[RPBE] Cl diffusion along the coincidence-site-lattice interface between Mo(110) and N-terminated WC-structured TaN(0001), 15:14 surface unit cells, twist angle 0.4°, in-plane strain in TaN of 1.4% and -0.7% (remark: the same calculation in r2SCAN missed its lab check; an idealized interface): migration barrier of the pair of substitutional Cl and a vacancy on Mo sites (along [-111]) = 3.23 eV, migration barrier of the pair of substitutional Cl and a vacancy on Mo sites (along [1-12]) = 1.76 eV, migration barrier of the Cl interstitial or interstitialcy (along [-111]) = 2.71 eV, migration barrier of the Cl interstitial or interstitialcy (along [1-12]) = 1.71 eV
[PBEsol on HSE06 geometries] ordered Hf₀.₅Zr₀.₅O₂ in Pc, vacancy–W defect pair (V_O–W_Hf), polar orthorhombic phase, Hf and Zr in alternate (001) planes, charge 0, spin 1, on the O site with 2 Hf and 2 Zr at a mean 2.19 Å, about C1 symmetry, nucleus: Zr with 6 O at 2.07 to 2.21 Å, 3.33 Å from the atom with the most spin (remark: hardly checked against measurements for such a metal; the isotropic part lacks core polarization): axial ⁹¹Zr hyperfine coupling b (A∥ = a + 2b) = 0.71 MHz
[HSE06] C on Si's site near the interface of nitrided SiO2 on 4H-SiC(11-20), 3.7 Å into the 4H-SiC from interface 1, at a site bonded to 4 C (remark: one site in one model; one charge is only metastable; this method missed its lab check): vertical level above valence band of 4H-SiC (charge -2 to -1) = 2.56 eV, relaxation energy after the vertical transition (charge -2 to -1) = 0.84 eV, mass-weighted displacement ΔQ between the charge states (-1/-2) = 1.4 amu^½ Å
[r2SCAN+rVV10] I-covered Au(100) at a coverage of 5.9 I atoms/nm², starting from the clean surface, removal of one surface atom as Au(g), 1.34 nm² supercell (remark: not checked against measurements; an upper bound): removal energy (at the easiest site found, with any ligands taken from the surface) = 4.13 eV